First-principles data

Compound, Space group, Functional, Remark, Computed band gap [eV]
HoCd2NbO6, P21, HSE, 4f levels left out, 4.26
Sr2La2O5, R-3m, HSE, -, 4.86
KMg2InO4, "P2/m, monoclinic", HSE, -, 4.21
MgNi10Pt17Ag8, "P-3m1, trigonal", r²SCAN, -, 0.00